DFT results

| Compound | Method | Remark | Allen-Feldman thermal conductivity (100 K) [W/(m K)] | Allen-Feldman thermal conductivity (150 K) [W/(m K)] | Allen-Feldman thermal conductivity (200 K) [W/(m K)] | Allen-Feldman thermal conductivity (250 K) [W/(m K)] | Allen-Feldman thermal conductivity (400 K) [W/(m K)] | Allen-Feldman thermal conductivity (500 K) [W/(m K)] |
|---|---|---|---|---|---|---|---|---|
| amorphous Al80Si20 oxide | r²SCAN+rVV10 | a learned potential made the glass; this method failed its lab check; its conductivities tend to be low | 0.525 | 0.822 | 1.05 | 1.22 | 1.51 | 1.60 |